| compound | system | functional | remark | result |
|---|---|---|---|---|
| bare Ir(111) slab | I atom (bonded to 3 Ir of the surface) of reacted HI (split into I (on Ir) and H (on Ir)), adsorbed at an areal density of 0.98/nm² | r2SCAN on r2SCAN+rVV10 geometries | other products may be lower | Bader effective charge of iodine in the ground state 0.07 e; final-state Bader charge of I, including the core-hole charge 0.19 e; gain in QTAIM electron population of the adsorbate due to the core hole (exaggerates the charge transfer) 0.88 |
| p(2×2) asymmetric-dimer reconstruction of clean Si(100) | I atom (bonded to Si of the surface; one of 2 alike) of reacted SiI4 (split into I2Si (on Si) and 2 × I (on Si)), adsorbed at an areal density of 0.85/nm² | r2SCAN on r2SCAN+rVV10 geometries | other products may be lower | Bader effective charge of iodine in the ground state -0.53 e; final-state Bader charge of I, including the core-hole charge 0.07 e; gain in QTAIM electron population of the adsorbate due to the core hole (exaggerates the charge transfer) 0.29; CLS_max − CLS_min for I 3d5/2 over like atoms (initial state) 0.22 eV |